DFT results

1. PbCaTi2O6 (No. 123): LAK (remark: doubtful) directionally averaged hole effective mass (harmonic mean) 1.405 m_e
2. chromic anhydride (No. 40), uniaxially strained by +1% along [100]: optB88-vdW (remark: doubtful) directionally averaged hole effective mass (harmonic mean) 2.189 m_e
3. ScYAlN3 (Imm2): r2SCAN+rVV10 directionally averaged hole effective mass (harmonic mean) 0.431 m_e
4. Hf3N2O3 (No. 63), uniaxially strained by -1.5% along [100]: DFT (r2SCAN) directionally averaged hole effective mass (harmonic mean) 0.896 m_e, strain energy E_s 2.383 meV atom⁻¹, uniaxial stress (+ tensile, − compressive) -3.633 GPa
5. Ba2ScTaO6 (P4/mmm): DFT (PBE) (remark: doubtful) directionally averaged hole effective mass (harmonic mean) 1.709 m_e
6. Ba2ZrPbO6 (No. 225), +1.5% biaxial strain parallel to (111), zero out-of-plane strain: DFT (PBEsol) (remark: doubtful) directionally averaged hole effective mass (harmonic mean) 1.278 m_e
7. K2Sn2AsSb (P3m1), +2% uniaxial strain along [1-100]: DFT (PBE) (remark: doubtful: the gap is so narrow that the bands may be inverted) directionally averaged hole effective mass (harmonic mean) 0.313 m_e
8. orthorhombic caesium tin bromide: DFT (PBEsol) directionally averaged hole effective mass (harmonic mean) 1.098 m_e